| compound | space group | system | functional | remark | result |
|---|---|---|---|---|---|
| SnC | P63mc | +1.6% uniaxial strain along [11-20] | optB88-vdW | - | hole mass (harmonic mean over directions) 0.239 m_e; energy relative to the unstrained cell 2.861 meV/atom; uniaxial stress, positive in tension 3.396 GPa |
| Cu7Ge | Fm-3m | - | DFT (r2SCAN) | - | formation energy 0.01 eV/atom |
| trigonal O6 Ra1 Sb2 | P-31m | - | MGGAC | - | electron effective mass 0.41 m_e |
| monoclinic ordered Sn$_{0.25}$Si$_{0.75}$S$_{2}$ | C2 | - | hybrid DFT (HSE06) | - | formation energy -0.63 eV/atom |
| HfNi6Al | Amm2 | - | DFT-PBEsol | - | density of states within about 0.4 eV of the Fermi level 0.858 states/eV per atom |
| hexagonal Pb1 Rh1 Sc3 Si1 Y3 | P-6 | (0001)-plane biaxial strain: -1.2% | DFT-PBEsol | - | energy relative to the unstrained cell 2.385 meV/atom; mean in-plane stress, positive in tension -1.261 GPa |
| Ta4AlW5 | P4/mmm | -2.4% biaxial strain in the (100) plane | r2SCAN+SOC | - | density of states within about 0.2 eV of the Fermi level 0.638 states/eV per atom |
| monoclinic Co2 Mg3 Y2 | C2/m | - | vdW-DF-C09 | doubtful: it includes the strain energy of another functional's geometry | formation energy -0.09 eV/atom |
| BaPbAl4S8 | P422 | -3% biaxial strain in the (100) plane | DFT-PBEsol | - | energy relative to the unstrained cell 13.61 meV/atom; mean in-plane stress, positive in tension -3.114 GPa |
| rhombohedral Bi2 Hf1 O6 Pb1 | R3 | in the CaBi$_{2}$HfO$_{6}$ lattice | DFT-PBEsol | - | shear modulus (Hill average) 20.18 GPa; Young's modulus (Hill average) 56.59 GPa; elastic constant C11 210.6 GPa; elastic constant C12 187.6 GPa; elastic constant C13 84.25 GPa |
| CuScS2 | I-42d | - | DFT-PBEsol | - | elastic constant C33 97.86 GPa; elastic constant C44 14.72 GPa; Poisson's ratio (Hill average) 0.431; longitudinal speed of sound in a polycrystal 5.151 km/s; transverse speed of sound in a polycrystal 1.799 km/s; elastic Debye temperature 223.2 K |
| Co2PtFe8 | C2/m | - | optPBE-vdW | - | density of states within about 0.4 eV of the Fermi level 0.752 states/eV per atom; spin polarisation near the Fermi level -42.91 %; largest spin moment on one atom 2.705 μB |
| In5AlP3Sb3 | Amm2 | - | hybrid DFT (HSE06) | - | density of states within about 0.4 eV of the Fermi level 0.290 states/eV per atom |
| hexagonal Sn1 Te2 | P6$_{3}$mc | (0001)-plane biaxial strain: -1% | DFT (LDA) | doubtful: it relaxed to a cell whose proportions differ from the given one's by over 8% | volume 29.1 Å³/atom |
| monoclinic C4 V1 W2 Zr1 | C2/m | - | RPA@r2SCAN | doubtful: the cells may differ in a second way, such as a distortion that only some of them made, so their differences needn't come from the stated change | formation energy -0.32 eV/atom |
| monoclinic As2 Bi3 Sb1 Y6 | C2/m | uniaxial ε_[100] = -4.5%, ε$_{⊥}$ = 0 | PET-MAD-S 1.6 (machine-learned potential) | - | energy relative to the unstrained cell 28.47 meV/atom; uniaxial stress, positive in tension -7.690 GPa |